At the PBEsol on r²SCAN+rVV10 geometries level, a Pca2_1 HfO2 (111) slab in vacuum (6 cation layers) (P along c, 1 × (+OH⁻ positive face, +H⁺ negative face), 2 Y-for-Hf substitution and 1 V_O per 45 Å² surface cell, dopants in the first cation layer at the P-tail face) (remark: the same calculation in r2SCAN+rVV10 missed its lab check; includes a lasting rearrangement of the host) shows an energy change on moving Y from the middle of the film to this layer (negative if favorable) of -0.770 eV per Y.